Q: What does HISS give for a sheet of InGa3Se4 (remark: doubtful)?
A: The electron affinity χ is 3.72 eV.

Task: estimate the HSE06 result for the (010) facet of monoclinic LaSeO3F in P21/m, No. 11 (3.7 Å thick film).
Answer: electron affinity χ 2.05 eV

Task: estimate the PBEsol result for the (11-20) surface of CdAlAsSe in R3m (8.2 Å film).
Answer: electron affinity χ 3.96 eV

Task: estimate the r2SCAN+rVV10 result for a two-dimensional crystal of orthorhombic CoC4N2H4Cl2 in Cmmm, No. 65 (1 ML).
Answer: electron affinity χ 4.36 eV

Q: What does r2SCAN give for a sheet of Al2Se5 in C2/m (2 layers)?
A: The electron affinity χ is 3.84 eV.

Q: What does r2SCAN give for the (100) facet of tetragonal ordered MgS0.2Te0.8 in I-4m2, No. 119 (4.5 Å thick film) (remark: doubtful: the cells may differ in a second way, such as a distortion that only some of them made, so their differences needn't come from the stated change)?
A: The electron affinity χ is 2.91 eV.

Q: What does HSE06+D3 give for a sheet of MgSnSi2O6 in R3 (1 layer) (remark: doubtful)?
A: The electron affinity χ is 0.68 eV.

Q: What does HISS give for a two-dimensional crystal of monoclinic W4SnS10 in Cm, No. 8 (2-layer stack) (remark: doubtful)?
A: The electron affinity χ is 5.69 eV.

Q: What does HSE06+D3(BJ) give for a two-dimensional crystal of monoclinic Sn4GeSSe9 in Cm, No. 8 (2-layer stack) (remark: doubtful)?
A: The electron affinity χ is 5.26 eV.

Q: What does HISS+SOC give for the (100) facet of tetragonal Y4Ga2O in I4/mmm, No. 139 (4.5 Å thick film) (remark: doubtful: this k-mesh is coarse for a metal)?
A: The electron affinity χ is 2.45 eV.

Task: estimate the r2SCAN result for the (001) facet of Gd2S3-type yttria (6.4 Å thick film).
Answer: electron affinity χ 3.48 eV
Experimentally, Y2O3 (Ia-3) has an electron affinity of 1.84 eV.

Task: estimate the PBEsol result for the (010) facet of monoclinic MgCdHgTe3 in Cm, No. 8 (9.2 Å thick film).
Answer: electron affinity χ 3.90 eV

Q: What does HSE06 give for the (100) surface of PtGeS in Pca21 (5.9 Å film)?
A: The electron affinity χ is 4.42 eV.

Task: estimate the PBEsol result for the (100) surface of Ga5PAs2Sb2 in I-4m2 (4.1 Å film).
Answer: electron affinity χ 4.05 eV

Task: estimate the HISS result for the (100) facet of monoclinic ordered AlP0.6As0.4 in C2, No. 5 (17.6 Å thick film).
Answer: electron affinity χ 4.51 eV

Q: What does r2SCAN give for vanadium-site Ti in a sheet of V2CdBr6 (1 in every 10 substituted)?
A: The electron affinity χ is 3.52 eV.